First-principles data

Calculations on BaTe₂ (I4/mcm) with r2SCAN+rVV10 and r2SCAN yield a strongest infrared line of 106 cm-1, a strongest infrared line's intensity of 161 km/mol, a total infrared intensity of 253 km/mol and a highest polar longitudinal frequency of 130 cm-1. Calculations on BaCa6O(PO4)4 (R-3m) with r²SCAN yield a strongest infrared line of 1032 cm-1, a strongest infrared line's intensity of 4416 km/mol, a total infrared intensity of 18110 km/mol and a highest polar longitudinal frequency of 1137 cm-1. With r2SCAN+rVV10 and r2SCAN, we obtain for Sr₂CaSnSe₄ (P2/m) a strongest infrared line of 131 cm-1, a strongest infrared line's intensity of 380 km/mol, a total infrared intensity of 2281 km/mol and a highest polar longitudinal frequency of 227 cm-1. Calculations on Ba₅SrS₆ (C2/m) with r2SCAN+rVV10 and r2SCAN yield a strongest infrared line of 153 cm-1, a strongest infrared line's intensity of 1202 km/mol, a total infrared intensity of 4407 km/mol and a highest polar longitudinal frequency of 265 cm-1.